r²SCAN run on GdNiIrSi2 [I-4m2] finished: shear elastic modulus = 87 GPa, E-modulus = 220 GPa